{"compound": "acetic acid adsorbed on chlorinated monoclinic HfO2(-111), with 2.3 terminal Cl and 6.9 bridging Cl per nm²", "system": "adsorbed as the whole molecule, 0.76 per square nanometre", "method": "RPBE-D3//r²SCAN+rVV10", "remark": "not checked against measurements", "binding energy to the surface (negative if bound) [eV]": -0.26}
{"compound": "In-Ga-Zn oxide (amorphous, 1:3:2 metal atomic ratio)", "system": "O atom (bonded to 2 Ga and 1 Zn; 2.78 Å from the defect) at an O vacancy holding one H (charge +1; as H on metal; the missing O was bonded to 1 In and 2 Ga; nearest metals Ga at 1.8 Å, In at 2.1 Å, Ga at 2.8 Å, Ga at 3.2 Å and Ga at 3.2 Å)", "method": "r²SCAN", "remark": "such values missed their lab check; a learned potential made the glass", "¹⁷O quadrupole coupling C_Q (eQV_zz/h) [MHz]": 5.29, "quadrupolar asymmetry": 0.28}
{"compound": "gaseous Ta(OEt)4", "system": "name: tetraethoxotantalum", "method": "ωB97M-V without VV10//ωB97X-D3(BJ)", "remark": "not checked against measurements", "isotropic static electronic polarizability [Å^3]": 24.9}
{"compound": "Sc-doped wurtzite AlN with Sc on 25% of cation sites", "system": "zero stress, single Al36Sc12N48 SQS, lowest-energy unconstrained switching path found, 48 f.u. reversed", "method": "GGA-PBEsol", "remark": "not checked against measurements", "ferroelectric switching barrier [meV per formula unit]": 71.4}
{"compound": "SrZrO3 (perovskite, 8 f.u. cell, 4 Ca in place of Sr)", "system": "single SQS, relaxed to zero stress", "method": "GGA-PBEsol", "remark": "not checked against measurements; the perovskite cell's tilts and polarity may come from its cation order", "ΔE vs. 0.5 SrZrO3 (perovskite) + 0.5 CaZrO3 (perovskite) [meV per formula unit]": 48.3}
{"compound": "amorphous InGaZnO4 cooled from the melt at 270 K/ps", "system": "In atom (bonded to 6 O; 2.37 Å from the defect) at an O vacancy (charge +2; the missing O was bonded to 3 In and 1 Zn; nearest metals In at 1.8 Å, Zn at 2.2 Å, In at 2.4 Å, In at 2.6 Å and Zn at 3.3 Å)", "method": "r²SCAN", "remark": "not checked against measurements; a learned potential made the glass; includes a lasting rearrangement of the glass; without the cell's charged background, about 0.2 eV higher per unit of positive charge; with the core hole its sign may differ", "ΔEB(In 1s, initial state) with respect to the pristine-film In average [eV]": 0.06, "In 1s binding energy shift in the initial-state approximation, relative to the same atom without the defect [eV]": 0.15}
{"compound": "reaction Ir(acac)(CO)2* → Ir(CH3C(O)CHC(CH2)O)(CO)2* + H* on Si-terminated IrSi(011) (axes b < a < c)", "system": "acac: acetylacetonate", "method": "rev-vdW-DF2", "breaking C-H bond distance at the TS [Å]": 1.53, "magnitude of the TS imaginary frequency with the slab atoms held fixed [cm^-1]": 733, "net QTAIM charge on the adsorbate in the transition state [e]": -1.86, "ΔZPE‡ (forward) [eV]": -0.14}
{"compound": "hexagonal lanthanum oxide", "system": "O(i)–Zr(La), charge -1, C3 but nearly C3v symmetry, local vibrational mode: the 2nd highest of 2, mostly of atoms other than the defect's O", "method": "r²SCAN", "mode kinetic energy fraction on O at 2.43 Å from the defect's O": 0.31, "mode kinetic energy fraction on O at 3.01 Å from the defect's O": 0.17, "mode kinetic energy fraction on O at 3.00 Å from the defect's O": 0.17, "fractional contribution to the mode kinetic energy from an O atom in the neighbourhood of the defect": 0.16}
{"compound": "cubic gallium arsenide", "system": "C(Ga), -1 charge state, 1 × 10²⁰ defects per cm³, excluding phonon scattering by free carriers", "method": "r²SCAN + T-matrix and Boltzmann transport", "remark": "this method missed its lab check on dopants that give free carriers; the defect's scattering is probably a little low", "LTC at 300 K with the defect modelled solely by changes in interatomic force constants [W m-1 K-1]": 23.3}
{"compound": "Zr adatom on Al-terminated L12 Al3Zr(110)", "system": "without reconstruction, thermodynamically most stable termination", "method": "r²SCAN + transition-state theory with r²SCAN vibrations", "remark": "this method missed its lab check on pure metals' adatoms; uses lower magnetic states in which it wasn't relaxed", "log10[Dd (cm²/s)] along [001] at T = 300 °C": -12.0, "log₁₀ δD (surface mass transport, cm³/s, 100 °C, along [001], stoichiometric)": -39.7, "log₁₀ δD (surface mass transport, cm³/s, 300 °C, along [001], stoichiometric)": -29.0, "log₁₀ δD (surface mass transport, cm³/s, 400 °C, along [001], stoichiometric)": -26.0}
{"compound": "CCHCHCHCHC* → CCHCHCHCC* + H* on Ir(111) already carrying 5.8 × 10¹⁴ O adatoms/cm²", "system": "1.03 nm² surface supercell", "method": "rev-vdW-DF2", "remark": "the barrier may be too high, as the path starts above the reactants' lowest state", "breaking C-H bond distance at the TS [Å]": 1.56, "magnitude of the TS imaginary frequency with the slab atoms held fixed [cm^-1]": 648, "net QTAIM charge on the adsorbate in the transition state [e]": -0.44, "ΔZPE‡ (forward) [eV]": -0.16}
{"compound": "reaction Ru(acac)2(CO)2* → Ru(acac)2(CO)* + CO* on Al-terminated RuAl(100)", "system": "acac: acetylacetonate", "method": "rev-vdW-DF2", "remark": "the barrier may be far too high, as the path may not begin at the reactant's lowest pose", "breaking Ru-C bond distance at the TS [Å]": 2.56, "magnitude of the TS imaginary frequency with the slab atoms held fixed [cm^-1]": 141, "net QTAIM charge on the adsorbate in the transition state [e]": -3.52, "ΔZPE‡ (forward) [eV]": -0.11}
{"compound": "stack of two identically oriented PtSe2 monolayers in the AbC BcA arrangement", "system": "atomic planes listed from the bottom, A/B/C for anions and a/b/c for cations", "method": "optB86b-vdW", "remark": "not checked against measurements", "computed band gap [eV]": 0.7}
{"compound": "cyclic surface species [CH2CH2CH2CHCH] on the Si termination of NbSi2(10-12)", "method": "RPBE//rev-vdW-DF2", "remark": "the same calculation in rev-vdW-DF2 missed its lab check", "ΔE_ads (negative for stable adsorption) [eV]": -0.06, "energy of formation from CH4(g) and H2(g) [eV]": 5.32}
{"compound": "Ga2O3 (amorphous)", "system": "13 O atoms (those within 4 Å of the defect) at an O vacancy (charge 0; the missing O was bonded to 3 Ga; nearest metals Ga at 1.5 Å, Ga at 1.7 Å, Ga at 2.2 Å, Ga at 3.3 Å and Ga at 3.5 Å)", "method": "r²SCAN", "remark": "not checked against measurements; a learned potential made the glass", "initial-state ⟨EB(defect) − EB(no defect)⟩ for the O 1s level of the same atoms [eV]": 0.00}
{"compound": "amorphous Ga-Zn oxide (Ga:Zn = 2:1)", "system": "H atom (neighbours Ga at 1.62 Å (which has 3 O), Ga at 1.75 Å (4 O); nearest O at 2.53 and 2.58 Å) at an O vacancy holding one H (charge 0; as H on metal; the missing O was bonded to 2 Ga and 1 Zn; nearest metals Ga at 1.6 Å, Ga at 1.8 Å, Zn at 2.1 Å, Ga at 3.2 Å and Ga at 3.3 Å)", "method": "LAK on r²SCAN geometries", "remark": "a learned potential made the glass; this form is never the stable one in HSE06", "s-projected atomic spin population (PAW sphere) [electrons]": 0.000}
{"compound": "a 3-layer stack of WS2 in AbA CaC AbA stacking", "system": "sites lettered from the bottom, anions in capitals", "method": "rev-vdW-DF2", "remark": "not checked against measurements", "in-plane lattice parameter a constrained to the monolayer value [Å]": 3.170, "binding energy per interface between layers [meV/Å^2]": 22.43, "electrostatic potential difference (vacuum above minus vacuum below) [mV]": 0.0, "out-of-plane dipole moment per unit area P_2D (positive upward) [pC/m]": 0.000}
{"compound": "gas-phase reaction CF2BrI⁻ → CFBrI⁻ + F", "method": "ωB97M-V//ωB97X-D3(BJ)", "remark": "not checked against measurements", "dissociation energy (T = 0 K) [eV]": 3.93}
{"compound": "ZrO2", "space_group": "Pca21", "system": "interstitial Cu", "method": "r²SCAN", "remark": "this charge state isn't settled", "net atomic charge of Cu from Bader analysis, defect charge state -2 [e]": -0.10, "net atomic charge of Cu from Bader analysis, defect charge state -3 [e]": -0.27}
{"compound": "gas-phase dissociative electron attachment e⁻ + AlH(OiPr) → Al(OiPr) + H⁻", "method": "PBE0-D3(BJ)//ωB97X-D3(BJ)", "remark": "not checked against measurements", "0 K thermochemical limit for the reaction [eV]": 0.89}
{"compound": "an isolated pair of neutral B and S atoms", "system": "lowest electronic state found, head-on collision, by centre-of-mass energy", "method": "scalar-relativistic MP2", "remark": "not checked against measurements", "minimum approach distance at an energy of 1000 eV [Å]": 0.2832, "minimum approach distance at an energy of 3000 eV [Å]": 0.1562}
{"compound": "gaseous FeCl3", "system": "name: iron trichloride", "method": "ωB97X-D3(BJ)", "mode 1 harmonic frequency (6 modes sorted low to high) [cm^-1]": 97, "mode 2 harmonic frequency (6 modes sorted low to high) [cm^-1]": 108, "mode 3 harmonic frequency (6 modes sorted low to high) [cm^-1]": 108, "mode 4 harmonic frequency (6 modes sorted low to high) [cm^-1]": 377, "mode 5 harmonic frequency (6 modes sorted low to high) [cm^-1]": 482, "mode 6 harmonic frequency (6 modes sorted low to high) [cm^-1]": 482}
{"compound": "W2C", "space_group": "P-31m", "system": "H trapped at a vacancy of C, the lowest of the inequivalent C sites", "method": "RPBE on rescaled r²SCAN geometries", "remark": "not checked against measurements", "base-10 logarithm of the number of vacancies per host atom needed to bind half of the hydrogen atoms at 100 °C": -6.5, "base-10 logarithm of the number of vacancies per host atom needed to bind half of the hydrogen atoms at 400 °C": -3.6, "base-10 logarithm of the number of vacancies per host atom needed to bind half of the hydrogen atoms at 800 °C": -2.2}
{"compound": "Ga-Zn-O in the amorphous phase (Ga:Zn at. ratio 1:1)", "system": "Zn atom (bonded to 4 O; 2.96 Å from the defect) at an O vacancy holding one H (charge +1; as H on metal; the missing O was bonded to 2 Ga and 2 Zn; nearest metals Zn at 1.8 Å, Zn at 2.0 Å, Ga at 2.5 Å, Zn at 3.0 Å and Ga at 3.0 Å)", "method": "r²SCAN", "remark": "such values missed their lab check; a learned potential made the glass", "QCC C_Q for Zn-67 [MHz]": -22.4, "quadrupolar asymmetry": 0.40}
{"compound": "MoH2Cp2 adsorbed on Mo(110) precovered with 11.4 NH per nm²", "system": "1.75 nm² surface supercell", "method": "r²SCAN+rVV10//rev-vdW-DF2", "remark": "the same calculation in rev-vdW-DF2 missed its lab check on clean surfaces; it may split as it lands", "ΔE_ads (negative for stable adsorption) [eV]": -0.94}
{"compound": "amorphous In-Ga oxide (In:Ga = 2:1)", "system": "O atom (neighbours Ga at 1.90 Å (which has 5 O), Ga at 1.99 Å (4 O), In at 2.13 Å (6 O), In at 2.43 Å (6 O); 2.79 Å from the defect) at an O vacancy (charge +2; the missing O was bonded to 1 In and 2 Ga; nearest metals Ga at 2.3 Å, Ga at 2.4 Å, In at 2.4 Å, Ga at 3.1 Å and Ga at 3.1 Å)", "method": "HSE06 ΔSCF on r²SCAN geometries", "remark": "not checked against measurements; a learned potential made the glass; the structure isn't a minimum in HSE06; includes a lasting rearrangement of the glass; without the cell's charged background, about 0.2 eV higher per unit of positive charge", "O 1s chemical shift in binding energy, referenced to the average of all O sites in the defect-free film [eV]": 0.58}
{"compound": "surface reaction CH3NH(a) → CH3(a) + NH(a) over Al-terminated TiAl(110) (γ phase)", "method": "rev-vdW-DF2", "remark": "not checked against measurements", "energy of reaction with all species adsorbed separately [eV]": -0.43}
{"compound": "Y-doped layered hexagonal Al0.75Sc0.25N (8.33% of cation sites, layers held flat)", "system": "lattice-matched in plane to wurtzite (0001), biaxially strained by 0%, one SQS supercell (Al32Sc12Y4N48)", "method": "r²SCAN+rVV10", "effective coordination number (ECN) of N": 3.4, "average bond length lav of N [Å]": 1.908}
{"compound": "diamond cubic silicon", "space_group": "Fd-3m", "system": "Hf(i), charge +1, spin 3/2, about Td symmetry, nucleus: Hf with 10 Si at 2.51 to 2.80 Å, part of the defect and with the most spin", "method": "PBEsol on HSE06 geometries", "remark": "hardly checked against measurements for such a metal; the orbital term is left out, and may be large; the isotropic part lacks core polarization", "A_iso(¹⁷⁷Hf) [MHz]": -1.71, "¹⁷⁷Hf anisotropic hyperfine parameter b (A∥ = a + 2b) [MHz]": 0.00}
{"compound": "gas-phase EI fragmentation pathway MgF(NH2) + e⁻ → [MgF]⁺ + NH2 + 2e⁻", "method": "PBE0-D3(BJ)//ωB97X-D3(BJ)", "remark": "not checked against measurements", "0 K thermochemical limit for the reaction [eV]": 11.30}
{"compound": "Co native oxide surface model: wurtzite CoO(0001), 5.7 OH/nm², all bridging", "system": "reaction MoCl5 → MoCl4* + Cl* at a full inhibitor layer of acetylacetone (enol) (bound by Hacac + OH* → C5H7O2* + H2O; 2.8 per nm²), surface cell area 1.40 nm², p = 10 Pa", "method": "transition-state theory on optB88-vdW//r²SCAN+rVV10", "remark": "not checked against measurements; a higher saddle may lie on the way; from a constrained structure, not a true saddle; its electronic state is in doubt; this method nearly closes the oxide's gap; with estimated vibrations", "Arrhenius parameter Ea for the rate constant from the adsorbed state at 400 °C [eV]": 1.09, "log10 of the rate constant from the adsorbed state in s⁻¹ at 400 °C": 5.1, "log10(r_fwd / s⁻¹) per site at 400 °C, reverse reaction neglected": 4.0}
{"compound": "a Si dangling bond (backed by three C) near the interface of SiO2 on the polar faces of 4H-SiC (model 2)", "system": "0.7 Å into the 4H-SiC from interface 1, the Si face, (0001), of 4H-SiC against SiO2, total charge 0, reaction: Si• + H2 → Si-H + H", "method": "RPBE", "remark": "one path at one site in one model; no saddle lies above both ends; the same calculation in HSE06 missed its lab check", "saddle-point energy relative to the neutral dangling bond and H2 at infinite separation [eV]": 1.59}